At the r²SCAN+rVV10 on r²SCAN geometries level, Rh_i in amorphous GeSe (q = 0, mean over supercells) (remark: not checked against measurements; a learned potential made the glass; charge or spin leaves the guest in some cells) shows a diffusion barrier for 10 Å of travel starting at the global-minimum site of 1.98 eV.
According to DFT-r2SCAN, an extra Ir atom in amorphous TiSi2O6 (charge +1, mean over cells) (remark: not checked against measurements; a learned potential made the glass; a lower path may be missing) has a diffusion barrier for 10 Å of travel starting at the global-minimum site of 2.17 eV.
According to DFT-r2SCAN, La_i in amorphous MgAl2O4 (q = +3, mean over supercells) (remark: not checked against measurements; a learned potential made the glass; a lower path may be missing) has a diffusion barrier for 10 Å of travel starting at the global-minimum site of 4.39 eV.
According to r²SCAN+rVV10 on r²SCAN geometries, Mo_i in amorphous Na2Si2O5 (q = 0, mean over supercells) (remark: not checked against measurements; a learned potential made the glass; a lower path may be missing; a saddle is unconfirmed; an electronic state is unsure) has a diffusion barrier for 10 Å of travel starting at the global-minimum site of 3.83 eV.
At the DD-PBE0 on r²SCAN geometries level, Co_i in amorphous TiSi2O6 (q = +2, mean over supercells) (remark: not checked against measurements; a learned potential made the glass) shows a diffusion barrier for 10 Å of travel starting at the global-minimum site of 1.63 eV.
At the HSE06 on r²SCAN geometries level, an extra Fe atom in amorphous HfO2 (charge +2, mean over cells) (remark: not checked against measurements; a learned potential made the glass; a lower path may be missing) shows a diffusion barrier for 10 Å of travel starting at the global-minimum site of 2.84 eV.
According to HSE06 on r²SCAN geometries, La_i in amorphous ZrSiO4 (q = +3, mean over supercells) (remark: not checked against measurements; a learned potential made the glass) has a diffusion barrier for 10 Å of travel starting at the global-minimum site of 3.19 eV.
According to r²SCAN+rVV10 on r²SCAN geometries, Ag_i in amorphous InGaZnO4 (q = +2, mean over supercells) (remark: not checked against measurements; a learned potential made the glass) has a diffusion barrier for 10 Å of travel starting at the global-minimum site of 2.35 eV.